HSE06 gives interstitial O near the interface of amorphous Al2O3 on amorphous In3GaZn2O8 (6.2 Å into the amorphous In3GaZn2O8 from interface 2, bonded to 1 In + 2 O at charge +2, bonded to 2 In + 1 Zn at charge -2) (remark: one site in one model; a metastable level; not converged with the cell's size; this method missed its lab check) an E_t − E_v (+2/+1), a-In3GaZn2O8 of 1.10 eV, a (+2/+1) charge transition level below the CBM of amorphous In3GaZn2O8 of 1.16 eV, an E_t − E_v (+2/+1), a-Al2O3 of 1.57 eV and a (+2/+1) charge transition level below the CBM of amorphous Al2O3 of 3.87 eV.